crystal, space group, functional, result
ScIn2S4, Imma, DFT-r2SCAN, mean Bader effective charge Q_B of Sc 1.83 e; mean Bader effective charge Q_B of In 1.29 e; mean Bader effective charge Q_B of S -1.10 e
vanadium(III) oxyfluoride, P2_1/c, r2SCAN+U, mean Bader effective charge Q_B of V 1.99 e; mean Bader effective charge Q_B of O -1.19 e; mean Bader effective charge Q_B of F -0.80 e
Cs2Ca2Be3F12, P213, DFT-r2SCAN, mean Bader effective charge Q_B of Cs 0.94 e; mean Bader effective charge Q_B of Ca 1.71 e; mean Bader effective charge Q_B of Be 1.78 e; mean Bader effective charge Q_B of F -0.89 e
Hf5O2N5, Cm, DFT-r2SCAN, mean Bader effective charge Q_B of Hf 2.38 e; mean Bader effective charge Q_B of O -1.42 e; mean Bader effective charge Q_B of N -1.81 e
NaPbInTe3, P21/m, r2SCAN+rVV10, mean Bader effective charge Q_B of Na 0.85 e; mean Bader effective charge Q_B of Pb 0.72 e; mean Bader effective charge Q_B of In 0.80 e; mean Bader effective charge Q_B of Te -0.79 e
Zr2TiNiPd3As4, Pm, DFT-r2SCAN, mean Bader effective charge Q_B of Zr 1.63 e; mean Bader effective charge Q_B of Ti 1.49 e; mean Bader effective charge Q_B of Ni -0.15 e; mean Bader effective charge Q_B of Pd -0.42 e; mean Bader effective charge Q_B of As -0.84 e
LaRh4Ge6, I-42m, DFT-r2SCAN, mean Bader effective charge Q_B of La 1.60 e; mean Bader effective charge Q_B of Rh -0.65 e; mean Bader effective charge Q_B of Ge 0.16 e
EuCu2SiS4, I-42m, DFT-r2SCAN, mean Bader effective charge Q_B of Eu 1.53 e; mean Bader effective charge Q_B of Cu 0.51 e; mean Bader effective charge Q_B of Si 2.69 e; mean Bader effective charge Q_B of S -1.31 e
TaW2, P-3m1, DFT-r2SCAN, mean Bader effective charge Q_B of Ta 0.64 e; mean Bader effective charge Q_B of W -0.32 e
indium(I) bromide, I4_1/amd, r2SCAN+rVV10, mean Bader effective charge Q_B of In 0.69 e; mean Bader effective charge Q_B of Br -0.69 e
Hf4AlC2S, P-6m2, DFT-r2SCAN, mean Bader effective charge Q_B of Hf 1.71 e; mean Bader effective charge Q_B of Al -0.89 e; mean Bader effective charge Q_B of C -2.27 e; mean Bader effective charge Q_B of S -1.41 e
NiRuPt6, C2/m, DFT-r2SCAN, mean Bader effective charge Q_B of Ni 0.53 e; mean Bader effective charge Q_B of Ru 0.57 e; mean Bader effective charge Q_B of Pt -0.18 e
CrRh6Cu, P4/mmm, DFT-r2SCAN, mean Bader effective charge Q_B of Cr 1.05 e; mean Bader effective charge Q_B of Rh -0.22 e; mean Bader effective charge Q_B of Cu 0.26 e
KNaAmTaO5, P4/nmm, DFT-r2SCAN, mean Bader effective charge Q_B of K 0.85 e; mean Bader effective charge Q_B of Na 0.87 e; mean Bader effective charge Q_B of Am 2.11 e; mean Bader effective charge Q_B of Ta 2.82 e; mean Bader effective charge Q_B of O -1.33 e
CeAgTeS, R-3m, r2SCAN+rVV10, mean Bader effective charge Q_B of Ag 0.19 e; mean Bader effective charge Q_B of Ce 1.82 e; mean Bader effective charge Q_B of Te -0.78 e; mean Bader effective charge Q_B of S -1.23 e
Bi2Se3, C2/m, r2SCAN+rVV10, mean Bader effective charge Q_B of Bi 1.08 e; mean Bader effective charge Q_B of Se -0.72 e
Cs3BS3, P2_1/c, r2SCAN+rVV10, mean Bader effective charge Q_B of Cs 0.80 e; mean Bader effective charge Q_B of B 1.69 e; mean Bader effective charge Q_B of S -1.36 e
YAgSnTe3, Cmcm, r2SCAN+rVV10, mean Bader effective charge Q_B of Ag -0.05 e; mean Bader effective charge Q_B of Y 1.83 e; mean Bader effective charge Q_B of Sn 0.82 e; mean Bader effective charge Q_B of Te -0.87 e
Cs2H6TeO6Cl2, P2_1/c, DFT-r2SCAN, mean Bader effective charge Q_B of Cs 0.90 e; mean Bader effective charge Q_B of H 0.61 e; mean Bader effective charge Q_B of Te 3.48 e; mean Bader effective charge Q_B of Cl -0.78 e; mean Bader effective charge Q_B of O -1.23 e
K4NaF6, R-3c, DFT-r2SCAN, mean Bader effective charge Q_B of K 0.88 e; mean Bader effective charge Q_B of Na 0.89 e; mean Bader effective charge Q_B of F -0.74 e
Ga3V8Mo4S24, P1, DFT-r2SCAN, mean Bader effective charge Q_B of Ga 1.31 e; mean Bader effective charge Q_B of V 1.49 e; mean Bader effective charge Q_B of Mo 1.27 e; mean Bader effective charge Q_B of S -0.87 e
ordered Hf2In2.5Al0.5, P4/m, DFT-r2SCAN, mean Bader effective charge Q_B of Hf 0.87 e; mean Bader effective charge Q_B of In -0.66 e; mean Bader effective charge Q_B of Al -0.15 e
Ta2Nb2C3, C2/m, DFT-r2SCAN, mean Bader effective charge Q_B of Ta 1.36 e; mean Bader effective charge Q_B of Nb 1.55 e; mean Bader effective charge Q_B of C -1.94 e
Cs2KZrCl6, Fm-3m, r2SCAN+rVV10, mean Bader effective charge Q_B of Cs 0.89 e; mean Bader effective charge Q_B of K 0.84 e; mean Bader effective charge Q_B of Zr 2.07 e; mean Bader effective charge Q_B of Cl -0.78 e
La4MgTi3O12, P-1, r2SCAN+U, mean Bader effective charge Q_B of La 2.13 e; mean Bader effective charge Q_B of Mg 1.75 e; mean Bader effective charge Q_B of Ti 2.15 e; mean Bader effective charge Q_B of O -1.39 e
Zn2InRuO6, C2/c, DFT-r2SCAN, mean Bader effective charge Q_B of Zn 1.35 e; mean Bader effective charge Q_B of In 1.96 e; mean Bader effective charge Q_B of Ru 2.13 e; mean Bader effective charge Q_B of O -1.13 e
C14H8N6O2, P2_1/c, r2SCAN+rVV10, mean Bader effective charge Q_B of C 0.46 e; mean Bader effective charge Q_B of H 0.13 e; mean Bader effective charge Q_B of O -1.15 e; mean Bader effective charge Q_B of N -0.86 e
Pt2Ag2Au3, C2/m, DFT-r2SCAN, mean Bader effective charge Q_B of Pt -0.20 e; mean Bader effective charge Q_B of Ag 0.29 e; mean Bader effective charge Q_B of Au -0.06 e
La3Rh2Si3, Cmcm, DFT-r2SCAN, mean Bader effective charge Q_B of La 1.39 e; mean Bader effective charge Q_B of Rh -1.16 e; mean Bader effective charge Q_B of Si -0.62 e
C7H11NO4, P2_1, r2SCAN+rVV10, mean Bader effective charge Q_B of C 0.54 e; mean Bader effective charge Q_B of H 0.21 e; mean Bader effective charge Q_B of O -1.21 e; mean Bader effective charge Q_B of N -1.28 e
AlNS2Cl4, Pnma, r2SCAN+rVV10, mean Bader effective charge Q_B of Al 2.46 e; mean Bader effective charge Q_B of N -1.53 e; mean Bader effective charge Q_B of S 1.14 e; mean Bader effective charge Q_B of Cl -0.80 e
ordered Rb1.5Li0.5CuBr4, C2/m, r2SCAN+U+rVV10, mean Bader effective charge Q_B of Rb 0.87 e; mean Bader effective charge Q_B of Li 0.91 e; mean Bader effective charge Q_B of Cu 0.77 e; mean Bader effective charge Q_B of Br -0.63 e